DFT results

[LDA (VWN)] Ca2ZrSnO6 [P4/mmm], on the lattice of Pb2ZrSnO6: computed band gap = 2.08 eV
[GGA-PBEsol] WMoO6 [P4mm]: enthalpy of formation = -2.07 eV/atom
[GGA-PBEsol] WNb intermetallic [Imma, no. 74]: electronic density of states near the Fermi level (within about 0.2 eV) = 0.616 states/eV per atom, ⟨vF⟩ = 6.610 10⁵ m/s
[GGA-PBEsol] CdMnSe2 [Cm]: enthalpy of formation = -0.41 eV/atom
[r²SCAN] Y3Sc2BN6 [Cm, no. 8]: conduction-band effective mass = 0.48 m_0
[GGA-PBEsol] 3R-copper indium oxide, biaxially strained by +1.6% in the (11-20) plane: strain energy = 5.582 meV atom⁻¹, average in-plane stress (tensile positive) = 4.200 GPa
[PBE+D3(BJ)] Pt4S2Se3Te3 [P3m1, no. 156] (remark: doubtful: it relaxed to a cell whose proportions differ from the given one's by over 8%): volume per atom = 20.5 Å3/atom
[GGA-PBE] LiAlSe2 [R3m] (remark: without LO-TO splitting): highest Γ-point phonon frequency = 454 cm-1